First-principles data

PET-MAD-S 1.6 (machine-learned potential) predicts that tetragonal HgGa2SnAs4 (mercury gallium tin arsenide) in I-42m has a softest optical mode frequency at q = 0 (negative if unstable) of 48.48 cm-1, a direction-averaged lattice contribution to the thermal conductivity at 300 K of 5.911 W/(m·K), a κ_lat ⊥ c at 300 K of 6.339 W/(m·K), a κ_L,c(300 K) of 5.056 W/(m·K) and a mean κ_lat of the monoisotopic crystal at T = 300 K of 5.971 W/(m·K). DFT (PBEsol) gives tetragonal Al3GaP2Sb2 in P-4m2 a hole effective mass (harmonic mean over directions) of 0.208 m_e, a G_VRH of 36.17 GPa, a Young's modulus (Voigt–Reuss–Hill average) of 92.11 GPa, a single-crystal elastic constant C11 of 125.8 GPa and a single-crystal elastic constant C12 of 30.19 GPa. r2SCAN meta-GGA gives rhombohedral Cd2S2Te3Zn3 in R3m a softest optical mode frequency at q = 0 (negative if unstable) of 25.12 cm-1, a direction-averaged lattice contribution to the thermal conductivity at 300 K of 2.677 W/(m·K), a κ_lat ⊥ c at 300 K of 2.970 W/(m·K) and a mean κ_lat of the monoisotopic crystal at T = 300 K of 2.711 W/(m·K). r2SCAN meta-GGA predicts that rhombohedral Li2CdSnBr6 (lithium cadmium tin bromide) in R3 (remark: without LO-TO splitting) has a highest phonon wavenumber at q = 0 (without LO–TO splitting) of 228 cm-1. r2SCAN+D4 predicts that LaZnSi in P63/mmc has a ΔE_f of -0.74 eV atom⁻¹. MACE-MPA-0 (machine-learned potential) gives tetragonal intermetallic RhGa2In in I-4m2 a volume of 17.0 Å³/atom. SG4 gives tetragonal Ge2SeTeZr2 in P4mm a volume of 19.9 Å³/atom. DFT (PBEsol) predicts that CsI2 in C2/m has a volume of 52.0 Å³/atom. rVV10 predicts that Ge3In2S6 in R3m has an incompressibility of 40 GPa. LAK predicts that Li3SbS4 in P-43m (remark: doubtful: it includes the strain energy of another functional's geometry) has a ΔE_f of -1.07 eV atom⁻¹. B1WC gives cubic Rb2LiInF6 (rubidium lithium indium fluoride) in Fm-3m a softest optical mode frequency at q = 0 (negative if unstable) of 92.75 cm-1. r2SCAN meta-GGA predicts that rhombohedral MgCd4Se5 (magnesium cadmium selenide) in R3m (biaxially strained by +2.4% in the (0001) plane, cell otherwise fixed) (remark: without LO-TO splitting) has a highest phonon wavenumber at q = 0 (without LO–TO splitting) of 286 cm-1. PET-OMat-S (machine-learned potential) predicts that cubic intermetallic Ag3Ga in Pm-3m (-0.8% isotropic strain within the (111) plane) (remark: without LO-TO splitting) has a highest phonon wavenumber at q = 0 (without LO–TO splitting) of 157 cm-1. r2SCAN meta-GGA gives monoclinic Cd4PbS3Se2 in C2/m a ΔE_f of -0.70 eV atom⁻¹. r2SCAN meta-GGA gives tetragonal intermetallic AgCu2Ti in I-4m2 a phonon-limited in-plane resistivity ρ_ab at 300 K of 27.79 micro-ohm cm, a phonon contribution to the c-axis resistivity at 300 K of 64.94 micro-ohm cm, a λ of 0.417 and an electronic MFP λ_e (T = 300 K) of 3.762 nm. r2SCAN meta-GGA predicts that hexagonal SrHgO2 (strontium mercury oxide) in P63/mmc (fixed CaHgO2 cell) has a softest optical mode frequency at q = 0 (negative if unstable) of -50.45 cm-1, an orientationally averaged electronic relative permittivity ε_r,∞ of 3.913 and a long-wavelength refractive index n_∞ averaged over polarisation directions of 1.978.